Mg4Ag3Zn in R-3m was studied in r²SCAN, where its shear modulus of elasticity equals 30.5 GPa, its Young's modulus of elasticity equals 79.5 GPa, its Poisson ratio equals 0.30, its calculated density equals 5.65 g cm⁻³, its bulk modulus under hydrostatic loading equals 67.2 GPa and its Ranganathan–Ostoja-Starzewski anisotropy index equals 3.9.